hydroxylated (101) face of α-cristobalite SiO2 with 4.9 OH nm⁻² present as single silanols, band of the skeletal bend at CH bonded to two C and Ru (mixed with the antisymmetric Ru-C stretch of CH bonded to two C and Ru; the lower in wavenumber of 2 such; 2 modes per cell) at the reacting site before the step O-Ru(C5H5)* + H2O → O-Ru(OH)* + CpH (earlier: RuCp2 binds at O-H and loses Cp as CpH), 1.6 nm² cell; rev-vdW-DF2 (remark: not checked against measurements); IR band intensity per simulation cell (electric field along the surface normal) 1.6 km/mol